When Y3Mg3PtZn2 in P-62m is calculated with r²SCAN (remark: metallic, and in good metals electrons carry most of the heat), the Pugh ratio (K/G) is 2.49, the longitudinal acoustic velocity is 4.29 km/s, the speed of sound (transverse waves) is 2.19 km/s, the v_m is 2.46 km/s, the θ_Debye is 260 K and the κ_L,min is 0.61 W m-1 K-1.
When Sr4MgGa2 in R-3m is calculated with r²SCAN (remark: metallic, and in good metals electrons carry most of the heat), the Pugh ratio (K/G) is 1.84, the longitudinal acoustic velocity is 3.41 km/s, the speed of sound (transverse waves) is 1.92 km/s, the v_m is 2.13 km/s, the θ_Debye is 194 K and the κ_L,min is 0.38 W m-1 K-1.
When VNiCuZn in P4mm is calculated with r²SCAN (remark: metallic, and in good metals electrons carry most of the heat), the Pugh ratio (K/G) is 2.34, the longitudinal acoustic velocity is 5.51 km/s, the speed of sound (transverse waves) is 2.87 km/s, the v_m is 3.21 km/s, the θ_Debye is 417 K and the κ_L,min is 1.2 W m-1 K-1.
When C5H13N3O5 in P21 is calculated with r2SCAN+rVV10, the Pugh ratio (K/G) is 2.36, the longitudinal acoustic velocity is 4.63 km/s, the speed of sound (transverse waves) is 2.41 km/s, the v_m is 2.69 km/s, the θ_Debye is 398 K and the κ_L,min is 1.3 W m-1 K-1.
When La6Si7Br3 in Pmmn is calculated with r²SCAN (remark: metallic, and in good metals electrons carry most of the heat), the Pugh ratio (K/G) is 1.73, the longitudinal acoustic velocity is 4.60 km/s, the speed of sound (transverse waves) is 2.63 km/s, the v_m is 2.92 km/s, the θ_Debye is 293 K and the κ_L,min is 0.62 W m-1 K-1.
When TlAgTe in Pnma is calculated with r2SCAN+rVV10, the Pugh ratio (K/G) is 3.73, the longitudinal acoustic velocity is 2.61 km/s, the speed of sound (transverse waves) is 1.16 km/s, the v_m is 1.31 km/s, the θ_Debye is 129 K and the κ_L,min is 0.30 W m-1 K-1.
We ran r²SCAN on YWB4 in Pbam and found that its Pugh ratio (K/G) is 1.11, its longitudinal acoustic velocity is 7.81 km/s, its speed of sound (transverse waves) is 5.00 km/s, its v_m is 5.49 km/s, its θ_Debye is 744 K and its κ_L,min is 2.1 W m-1 K-1.
When AgIrF6 in R-3 is calculated with r²SCAN, the Pugh ratio (K/G) is 2.53, the longitudinal acoustic velocity is 2.26 km/s, the speed of sound (transverse waves) is 1.15 km/s, the v_m is 1.29 km/s, the θ_Debye is 157 K and the κ_L,min is 0.43 W m-1 K-1.
We ran r2SCAN+rVV10 on SrSn3Sb4 in Pnma (remark: metallic, and in good metals electrons carry most of the heat) and found that its Pugh ratio (K/G) is 1.56, its longitudinal acoustic velocity is 3.28 km/s, its speed of sound (transverse waves) is 1.93 km/s, its v_m is 2.14 km/s, its θ_Debye is 200 K and its κ_L,min is 0.39 W m-1 K-1.
We ran r²SCAN on In3AsS2 in Immm (remark: metallic, and in good metals electrons carry most of the heat) and found that its Pugh ratio (K/G) is 2.07, its longitudinal acoustic velocity is 4.29 km/s, its speed of sound (transverse waves) is 2.32 km/s, its v_m is 2.59 km/s, its θ_Debye is 273 K and its κ_L,min is 0.62 W m-1 K-1.
When La3InB in Pm-3m is calculated with r²SCAN (remark: metallic, and in good metals electrons carry most of the heat), the Pugh ratio (K/G) is 1.87, the longitudinal acoustic velocity is 3.67 km/s, the speed of sound (transverse waves) is 2.05 km/s, the v_m is 2.28 km/s, the θ_Debye is 217 K and the κ_L,min is 0.44 W m-1 K-1.
We ran r²SCAN on ordered ScCu2Ga1.5Al0.5 in P-4m2 (remark: metallic, and in good metals electrons carry most of the heat) and found that its Pugh ratio (K/G) is 4.00, its longitudinal acoustic velocity is 4.87 km/s, its speed of sound (transverse waves) is 2.11 km/s, its v_m is 2.38 km/s, its θ_Debye is 283 K and its κ_L,min is 0.81 W m-1 K-1.